Simulation summary

Within rev-vdW-DF2, the band of the bend of CH bonded to two C and Ru (the 3rd highest in wavenumber of 3 such; 5 modes per cell) at the reacting site before the step O-Ru(EtCp)* + N2H4 → O-Ru(NHNH2)* + EtCpH (earlier: Ru(EtCp)(dmpd) binds at O-H and loses dmpd as Hdmpd; dmpd = 2,4-dimethylpentadienyl) on α-cristobalite SiO2(101) surface with 4.9 single silanol groups per nm² (1.6 nm² supercell) (remark: such values missed their lab check in r2SCAN+rVV10) is found to have a harmonic wavenumber (intensity-weighted mean) of 827 cm-1.